| formula | space group | system | functional | remark | result |
|---|---|---|---|---|---|
| Al₂PAs | P4̄m2 | -1% biaxial strain in the (110) plane | PBEsol+D3 | - | computed band gap Eg 1.21 eV |
| LaSbAs | P6̄m2 | - | DFT-HSE06 | - | computed band gap Eg 0.00 eV |
| AuBaAs | P6̄m2 | - | DFT-HSE06 | - | mean density of states in a window of roughly ±0.2 eV centred on EF 0.037 states/eV per atom; Voigt–Reuss–Hill shear modulus 33.70 GPa; Hill Young's modulus EH 84.21 GPa; elastic stiffness coefficient c11 126.8 GPa; elastic stiffness coefficient c12 46.37 GPa; elastic stiffness coefficient c13 21.52 GPa |
| Hg₃Cd₄S₆Se | R3m | at 1 GPa | Stillinger-Weber (force field) | - | wavenumber of the lowest-lying optical phonon at the Brillouin zone centre (negative if imaginary) 28.66 1/cm |
| Y3AgZn3Si2 | P-62m | - | PET-OMat-S (machine-learned potential) | - | elastic stiffness coefficient c44 67.96 GPa; Poisson's ratio (Hill) 0.246; polycrystalline longitudinal sound velocity 5.027 km s⁻¹; transverse wave speed cT in a polycrystalline solid 2.919 km s⁻¹; Debye temperature from elastic constants 356.9 K |
| Ag3Au3O4 | R-3m | - | PET-OMat-S (machine-learned potential) | - | volume per atom 17.5 A^3/atom |
| GaAsSiO | P4/nmm | on the lattice of CrAsSiO | DFT-r2SCAN | - | computed band gap Eg 0.00 eV |
| chlorine azide | Cmc2₁ | - | HISS | - | computed minimum vertical band gap 4.637 eV |
| SrVNiAs2 | I-4m2 | - | DFT-r2SCAN | without LO-TO splitting | ω_max(Γ) 317 1/cm |
| HgZnTeSe | Cm | - | B1WC | - | computed band gap Eg 0.63 eV |
| Rh₂AlSi | P4/mmm | - | DFT-PBEsol | - | bulk elastic modulus 218 GPa |
| hafnium indium carbide | R3̄m | - | DFT (LDA) | - | formation enthalpy -0.78 eV atom⁻¹ |
| Sc2IrNi3 | R-3m | - | PET-OMat-S (machine-learned potential) | - | volume per atom 14.4 A^3/atom |
| InYK₂O₄ | P2/m | - | DFT-PBEsol | - | formation enthalpy -2.21 eV atom⁻¹ |
| PdPtTi₆ | Pm3̄ | - | PET-OMAD-S (machine-learned potential) | without LO-TO splitting | ω_max(Γ) 293 1/cm |
| AgYP | P6̄m2 | - | optPBE-vdW | - | in-plane ρλ product 15.88 10⁻¹⁶ Ω m²; product of resistivity and electron mean free path along the c direction 14.30 10⁻¹⁶ Ω m² |